First-principles data

1. GaAlB2Sb4 [Amm2]: DFT-HSE06 formation energy per atom 0.2 eV atom⁻¹
2. Al2S2Se [I41md]: PET-OMat-S (machine-learned potential) formation energy per atom -1.0 eV atom⁻¹
3. K2MoO2S2 [C2/c]: DFT-HSE06 formation energy per atom -1.6 eV atom⁻¹
4. YCu3Al2 [Cmmm]: DFT-HSE06 formation energy per atom -0.4 eV atom⁻¹
5. TaRuNiAl [F-43m]: DFT-r2SCAN formation energy per atom -0.5 eV atom⁻¹
6. MnRuBi4 [P2/m]: vdW-DF-cx (remark: not the ground state; doubtful: it includes the strain energy of another functional's geometry) formation energy per atom 0.2 eV atom⁻¹
7. Ir4Tl4AlB [C2/m]: PET-OMAD-S (machine-learned potential) formation energy per atom 0.0 eV atom⁻¹
8. CsCuCdS2 [Cmme]: DFT-PBEsol formation energy per atom -0.7 eV atom⁻¹
9. Pb4Cd2SnTe7 [R3m]: AM05 (remark: doubtful: it includes the strain energy of another functional's geometry) formation energy per atom -0.3 eV atom⁻¹
10. BaSrLuAsO6 [F-43m]: DFT (LDA) formation energy per atom -2.9 eV atom⁻¹
11. Ti4CSb2P [P-3m1]: PET-OMat-S (machine-learned potential) formation energy per atom -0.8 eV atom⁻¹
12. Ge2SeTe [Pmm2]: DFT-r2SCAN formation energy per atom -0.1 eV atom⁻¹